formula & space group & system & method & result & observed \\
\hline
Ge2SSe & - & neutral S-on-Se antisite in a sheet, 36-atom cell & hybrid DFT (HSE06) & electron affinity χ 3.03 eV & - \\
In$_{3}$AlP$_{2}$As$_{2}$ & R3m & - & DFT-PBE & lattice parameter a 4.212 angstrom; lattice parameter c 41.26 angstrom & - \\
ordered Ge$_{0.5}$Si$_{0.5}$O$_{2}$ & P2$_{1}$ & - & MACE-MPA-0 (machine-learned potential) & enthalpy of formation -2.38 eV atom⁻¹ & - \\
anatase HfO2 & I41/amd & (110) surface, 4.2 Å film & DFT-PBEsol & γ$_{surf}$ 2.02 J/m2 & - \\
Zn$_{3}$GeO$_{4}$ (11$\bar{2}$0) & R3m & 8.5 Å thick & PBEsol+D3(BJ) & electron affinity χ 4.49 eV & - \\
ZrPtSi2 & Pmc21 & neutral Si vacancy (next to 2 Pt, 4 Si and 4 Zr), 32-atom cell, from the pure elements & DFT-PBEsol & E$_{f}$ 2.33 eV & - \\
ordered Al$_{0.25}$Ga$_{0.75}$As & Cm & - & DFT (LDA) & density 4.980 g cm⁻³; mean nearest-neighbour (NN) spacing 2.435 angstrom; lattice parameter a 14.78 angstrom; cell parameter along the b axis 3.973 angstrom; lattice parameter c 6.873 angstrom; conventional unit-cell parameter β 117.7 ° & - \\
Hf$_{2}$VN$_{3}$ & P$\bar{3}$m1 & Zr$_\text{Hf}$ defect (site 1 of 2), 8.33% Zr doping & DFT (r2SCAN) & electronic density of states near the Fermi level (within about 0.4 eV) 0.436 states/eV per atom & - \\
MoP (11$\bar{2}$0) & P$\bar{6}$m2 & 11.2 Å thick & WC & electronic density of states near the Fermi level (within about 0.2 eV) 0.715 states/eV per atom & - \\
hcp K (0001) & - & 3.9 Å thick & DFT-PBE & γ$_{surf}$ 0.10 J/m2 & K (Im-3m): mean surface energy = 0.12 J/m² \\
HfTiGe2Si2 & F222 & (110) surface, 4.4 Å film & AM05 & WF 4.42 eV & - \\
TiSi$_{2}$TaC$_{4}$ & P3m1 & Pb$_\text{Ti}$ defect, 1 in every 4 substituted & DFT-PBE & electronic density of states near the Fermi level (within about 0.4 eV) 0.234 states/eV per atom & - \\